Computed values

MS-PBEl predicts that HfVSe₃Te (space group Cm, no. 8) (remark: doubtful: it includes the strain energy of another functional's geometry) has a formation enthalpy of -0.9 eV atom⁻¹.
PBEsol gives Ba₂CuO₃ (space group Immm, no. 71) a DOS within ~0.4 eV of E_F of 0.125 states/eV per atom.
r²SCAN+rVV10 predicts that a neutral missing Hg atom (site 1 of 3) in MgHg₃ZnTe₅ (space group Cm, no. 8) (30-site supercell, all Δμ = 0 relative to the elemental phases) has an energy of formation of 1.5 eV.
LDA predicts that the (100) surface of NaO2Cl (space group C2/c) (8.7 Å film) (remark: doubtful: it includes the strain energy of another functional's geometry) has a surface energy per unit area of 0.3 J m⁻².